First-principles data

transition-state theory on r2SCAN+rVV10 predicts that the reaction N-H* + Hf(NMe2)4 → N-Hf(NMe2)3* + HNMe2 (Hf(NMe2)4 = tetrakis(dimethylamido)hafnium) at a full inhibitor layer of acetic acid (bound by AcOH + NH2* → C2H3O2* + NH3; 4.3 per nm²), less one molecule per cell, on amorphous Si<sub>3</sub>N<sub>4</sub> with 4.3×10¹⁴ cm⁻² NH<sub>2</sub> and 4.3×10¹⁴ cm⁻² NH (10 Pa gas pressure, 1.16 nm² cell) (remark: not checked against measurements; its edge-sharing tetrahedra may be unusually reactive; one patch of a glass that a learned potential made; the slab has a lower form; with estimated vibrations) has an Arrhenius activation energy at 250 °C, relative to the adsorbed state of 1.20 eV, a base-10 logarithm of the Arrhenius A factor for reaction from the adsorbed precursor state in s⁻¹ at 250 °C of 13.1, a log10 of the forward rate constant from the adsorbed state (s⁻¹) at 250 °C of 1.6, a log10 of the reverse rate constant in s⁻¹ at 250 °C of 4.8 and a log10 of the reaction probability per surface collision at 250 °C of -9.6.
transition-state theory on rev-vdW-DF2//r2SCAN+rVV10 gives the reaction MoCl5 → MoCl4* + Cl* on clean (0001) surface of ruthenium (10 Pa gas pressure, 1.01 nm² cell) (remark: this method missed its lab check on sticking probabilities) an Arrhenius activation energy at 250 °C, relative to the adsorbed state of 0.14 eV, a log10 of the forward rate constant from the adsorbed state (s⁻¹) at 250 °C of 11.3, a log10 of the reverse rate constant in s⁻¹ at 250 °C of 4.9 and a log10 of the reaction probability per surface collision at 250 °C of 0.0.
transition-state theory on rev-vdW-DF2//r2SCAN+rVV10 gives the reaction O-H* + MoCl5 → O-MoCl4* + HCl at a full inhibitor layer of trimethoxy(propyl)silane (bound by Si(nPr)(OMe)3 + H* → SiC5H13O2* + CH4O; 2.8 per nm²), less one molecule per cell, on amorphous SiO2 with 4.1 OH per nm² (1.45 nm² cell, gas at 10 Pa) (remark: not checked against measurements; one patch of a glass that a learned potential made; the slab has a lower form; with estimated vibrations) an Arrhenius activation energy at 400 °C, relative to the adsorbed state of 1.06 eV, a log10 of the forward rate constant from the adsorbed state (s⁻¹) at 400 °C of 5.3, a log10 of the reverse rate constant in s⁻¹ at 400 °C of 9.4, an Arrhenius activation energy for product desorption into the gas phase at 400 °C of 0.17 eV, a lg(k<sub>des</sub>/s⁻¹) for gaseous product desorption, T = 400 °C of 13.1 and a log10 of the reaction probability per surface collision at 400 °C of -5.7.
transition-state theory on optB88-vdW//r2SCAN+rVV10 gives the reaction Hf(NMe2)4 → C8H23HfN4* + H* (by C-H scission; Hf(NMe2)4 = tetrakis(dimethylamido)hafnium) at a full inhibitor layer of butanal (bound by butanal → C4H7O* + ½ H2; 4.0 per nm²), less one molecule per cell, on clean (110) surface of tungsten (10 Pa gas pressure, 1.48 nm² cell) (remark: not checked against measurements; with estimated vibrations) an Arrhenius activation energy at 250 °C, relative to the adsorbed state of 0.72 eV, a log10 of the forward rate constant from the adsorbed state (s⁻¹) at 250 °C of 1.6, a log10 of the reverse rate constant in s⁻¹ at 250 °C of 4.4 and a log10 of the reaction probability per surface collision at 250 °C of -6.1.
transition-state theory on HSE06-D3(BJ)//r2SCAN+rVV10 gives the reaction [C3H4F3S]* + MoO2Cl2 → Cl* + [C3H4F3S]MoO2Cl at a full inhibitor layer of CF3C2H4SH (bound by CF3C2H4SH + OH* → C3H4SF3* + H2O; 2.7 per nm²), less one molecule per cell, on OH-terminated amorphous Al<sub>2</sub>O<sub>3</sub> (7.2 OH nm⁻²) (10 Pa gas pressure, 1.11 nm² cell) (remark: not checked against measurements; an unconfirmed saddle; one patch of a glass that a learned potential made; other bonds change too; the slab has a lower form; with estimated vibrations) an Arrhenius activation energy at 400 °C, relative to the adsorbed state of 0.48 eV, a log10 of the forward rate constant from the adsorbed state (s⁻¹) at 400 °C of 9.6 and a log10 of the reaction probability per surface collision at 400 °C of 0.0.
transition-state theory on HSE06-D3(BJ)//r2SCAN+rVV10 gives the reaction O-H* + Ru(tmm)(CO)3 → O-Ru(CO)3(tmm·H)* (Ru(tmm)(CO)3 = tricarbonyl(trimethylenemethane)ruthenium) at a full inhibitor layer of bis(dimethylamino)dimethylsilane (bound by SiMe2(NMe2)2 + H* → SiC4H12N* + C2H7N; 1.7 per nm²), less one molecule per cell, on amorphous HfO2 with 6.7 OH per nm² (1.19 nm² cell, gas at 10 Pa) (remark: not checked against measurements; one patch of a glass that a learned potential made; with estimated vibrations) an Arrhenius activation energy at 250 °C, relative to the adsorbed state of 1.68 eV, a log10 of the forward rate constant from the adsorbed state (s⁻¹) at 250 °C of -4.5, a log10 of the reverse rate constant in s⁻¹ at 250 °C of 3.1 and a log10 of the gross forward rate per site in s⁻¹ at 250 °C, not corrected for the reverse reaction of -7.4.